Simulation summary

Cs4ZnSe3 (Pnma), (201) surface by r²SCAN+rVV10 => E_surf 0.3 J/m2
rhombohedral Sr3BaTe2Se2(11-26) surface (R-3m) by r²SCAN => E_surf 0.5 J/m2
tetragonal TlTe2(100) surface (I4/mcm) by r²SCAN (remark: perhaps lowered by a distortion) => E_surf 0.1 J/m2
orthorhombic Zn16Mg16OTe31(001) surface (Cmm2) by r²SCAN => E_surf 0.5 J/m2
orthorhombic calcium metatantalate(100) surface (Pmc21) by r²SCAN => E_surf 1.3 J/m2
tetragonal SnAg3Ge4P6(112) surface (I-42m) by r²SCAN (remark: may be polar) => E_surf 0.8 J/m2
tetragonal GdNaSi2N4(101) surface (I-4) by r²SCAN (remark: may be polar) => E_surf 1.7 J/m2
HfZr3Fe4Ge2Si2 (Pmm2), (011) surface by r²SCAN => E_surf 2.1 J/m2
monoclinic SnMgCaS4(111) surface (P2/m) by r²SCAN+rVV10 => E_surf 0.5 J/m2
zinc-blende CdTe (F-43m), (331) surface by r²SCAN (remark: may be polar) => E_surf 0.4 J/m2
KSr7Ir4Ta4O24 (P-4), (100) surface by r²SCAN => E_surf 1.4 J/m2
RbBa2Sr2Ca2H5S4 (Ccce), (001) surface by r²SCAN => E_surf 0.4 J/m2
tetragonal PbCaS2(001) surface (P4/mmm) by r²SCAN+rVV10 => E_surf 0.5 J/m2
hexagonal Al2IrV3(21-30) surface (P6/mmm) by GGA-PBEsol => E_surf 2.5 J/m2
Mg4Sn11Te16 (P4/mmm), (100) surface by r²SCAN+rVV10 => E_surf 0.3 J/m2
PtCuAl4 (P4/mmm), (101) surface by r²SCAN => E_surf 1.4 J/m2
C (Fd-3m), (311) surface by r²SCAN => E_surf 4.7 J/m2; vs measured: C (diamond, Fd-3m): surface energy 5 J/m² (freshly cleaved, rounded value)
monoclinic CdCu2Rh2Mg3Sb4(201) surface (Pm) by r²SCAN+rVV10 => E_surf 0.8 J/m2
triclinic Mg5Zn11O16H15F15(111) surface (P1) by r²SCAN => E_surf 0.6 J/m2
monoclinic B4O3N2(001) surface (Cm) by r²SCAN => E_surf 0.1 J/m2
rhombohedral Ni2Nd2S(10-17) surface (R-3m) by r²SCAN => E_surf 1.2 J/m2
CuGaTeSe (I212121), (012) surface by r²SCAN+rVV10 => E_surf 0.6 J/m2
trigonal AlIn7As8(11-20) surface (P3m1) by r²SCAN+rVV10 => E_surf 0.7 J/m2
orthorhombic Ga3Zn5Th8Si10(001) surface (Amm2) by r²SCAN => E_surf 1.0 J/m2